PET-OMat-S (machine-learned potential) run on In3GaP4 (P-43m), -1.2% uniaxial strain along [110] (remark: without LO-TO splitting) finished: highest zone-center phonon = 320 cm⁻¹
DFT (PBEsol) run on La2YLuO6 (P3m1), ordered, space group P3m1, 10% unlike pairs (remark: doubtful: it includes the strain energy of another functional's geometry) finished: energy relative to the P3m1 order with 20% unlike pairs = -8.598 meV/atom